Computed values

r2SCAN+rVV10 run on Th3O4Se2 (space group I4/mmm) finished: volume per atom = 17.6 Å3/atom